Task: estimate the HSE06+D3(BJ) result for an atomically thin sheet of ordered Hf$_{0.5}$Ti$_{0.5}$PtSe$_{4}$ (space group C2) (2L).
Answer: calculated minimum vertical band gap 1.382 eV

Q: What does r²SCAN+rVV10 give for the (100) surface plane of RbIO$_{2}$F$_{2}$ (rubidium difluoroiodate) (space group Pca2$_{1}$) (d$_{slab}$ = 12.7 Å)?
A: The calculated minimum vertical band gap is 4.499 eV.

Task: estimate the r²SCAN result for the (10-10) surface of CaSn2Te3 (space group P-3m1) (7.7 Å film).
Answer: calculated minimum vertical band gap 0.724 eV

Task: estimate the HSE06 result for an atomically thin sheet of O2 Pb1 S2 Sr1 Zn2 (space group P3m1) (1 layer thick).
Answer: calculated minimum vertical band gap 1.591 eV